Simulation summary

With BEEF-vdW, we obtain for the (100) surface of RbLiZnO2 (C2/m) (14.3 Å film) an electron affinity (EA) of 1.9 eV. Calculations on an atomically thin sheet of Sn2O3 with r2SCAN yield an electron affinity (EA) of 3.2 eV. With HSE12s, we obtain for an atomically thin sheet of TaO2I (#63) (number of layers: 2) an electron affinity (EA) of 4.7 eV. With HSEsol, we obtain for the ordered In0.5Ga0.5Sb (100) surface (#31) (11.1 Å thick layer) an electron affinity (EA) of 3.9 eV. Calculations on an atomically thin sheet of CrAlSe3 (#11) (number of layers: 2) with TASK yield an electron affinity (EA) of 5.2 eV. Calculations on the (001) surface of Cd3O2Cl2 (P21/c) (8.9 Å film) with EV93 yield an electron affinity (EA) of 3.9 eV. Calculations on the CsRbAuP (010) surface (#40) (19.0 Å thick layer) with HISS yield an electron affinity (EA) of 1.9 eV. With HISS, we obtain for the ordered K0.4Li0.6Br (010) surface (#12) (8.4 Å thick layer) an electron affinity (EA) of 1.6 eV. Calculations on a film, in (100) orientation, of MgBiS2Br (slab thickness of about 13 Å, surface indexed in the ordered cell) with r2SCAN yield an electron affinity (EA) of 3.9 eV. With HISS, we obtain for an atomically thin sheet of ordered In0.5Ga0.5Te (#164) (1-layer slab) (remark: doubtful) an electron affinity (EA) of 3.7 eV. Calculations on the Al2BP2As (11-20) surface (#156) (9.2 Å thick layer) with TM yield an electron affinity (EA) of 4.6 eV. With r2SCAN, we obtain for the (100) surface of HgTl4S2 (P-1) (7.8 Å film) an electron affinity (EA) of 3.3 eV. With r2SCAN+D4+SOC, we obtain for the Li2CaAg2P2 (10-11) surface (#166) (7.3 Å thick layer) an electron affinity (EA) of 2.9 eV. With WC, we obtain for a film, in (010) orientation, of SrSn2Se3 (slab thickness of about 11 Å, indexed in the ordered cell, Se atoms nearest the surface replaced with Te) an electron affinity (EA) of 3.9 eV. With MS2, we obtain for an atomically thin sheet of ZrS2 (#166) (number of layers: 2) an electron affinity (EA) of 5.3 eV. With TASK, we obtain for an atomically thin sheet of CuC2NH2Br (#2) (1-layer slab) an electron affinity (EA) of 3.3 eV. Calculations on the KAgC2 (110) surface (#123) (12.0 Å thick layer) with r2SCAN+rVV10 yield an electron affinity (EA) of 2.7 eV. With BLYP+D3, we obtain for the InAl4As3Sb2 (010) surface (#8) (4.2 Å thick layer) an electron affinity (EA) of 3.1 eV. With HSE12s, we obtain for the PbMn2Cl6 (10-11) surface (#162) (12.4 Å thick layer) an electron affinity (EA) of 3.3 eV. Calculations on an atomically thin sheet of ZrP2O6F2 with r2SCAN+D3(BJ)-ATM yield an electron affinity (EA) of 3.4 eV. Calculations on the (010) surface of Mg2Zn2S3Te (Cm) (4.0 Å film) with HSE06 yield an electron affinity (EA) of 2.8 eV. Calculations on the (010) surface of InGa2P2Sb (Cm) (4.1 Å film) with SCAN+rVV10 yield an electron affinity (EA) of 3.6 eV. With HSE06, we obtain for a (11-20) film of MgZn3Te4 (about 11 Å thick, with O for the outermost Te) an electron affinity (EA) of 3.0 eV. With r2SCAN, we obtain for the MnGa2O4 (110) surface (#12) (8.6 Å thick layer) (remark: not the ground state) an electron affinity (EA) of 3.9 eV.